DFT results

amorphous SiO2 with 4.1 × 10¹⁴ Si-CH3 groups/cm², etch step (*O)3Si(CH3) + HF(g) + H2O(g) → (*O)2SiF(CH3) + *OH + H2O(g) (HF breaking the Si-O back bond, with H2O as the proton's relay), at the Si that starts bonded to O at 1.61, O at 1.64, O at 1.66 and C at 1.84 Å, whose 1.66 Å bond breaks, 1.45 nm² cell / HSE06-D3(BJ)//r2SCAN+rVV10 with a CCSD(T) cluster correction (remark: r2SCAN+rVV10 missed its lab check on barriers; may include the release of crowding strain; one patch of a glass that a learned potential made; one site of one small amorphous model) / forward barrier from the adsorbed state 1.24 eV / saddle-point energy relative to the separated-reactant asymptote 0.25 eV / Ea,rev (from adsorbed products) 2.40 eV
gas-phase reaction Al(nBu)Cl2 → AlHCl2 + C4H8, C4H8: 1-butene / PBE0-D3(BJ) / imaginary frequency of the transition state (absolute value) 628 cm-1 / d(C-H) of the breaking bond in the transition state 1.759 angstrom / d(Al-C) of the breaking bond in the transition state 2.064 angstrom / internuclear distance of the partially formed Al-H bond in the activated complex 1.651 angstrom